Computed values

When interstitial O near the interfaces of the Hf₀.₅Zr₀.₅O₂/SiO₂ stack on Si(001) (3.2 Å into the amorphous Hf0.5Zr0.5O2 from interface 3, the second interface of SiO2 with Hf0.5Zr0.5O2, bonded to 1 Hf + 2 Zr at charge -2) is calculated with HISS (remark: one site in one model; shallow levels aren't counted), the stable charge across the gap of Si is -2 e.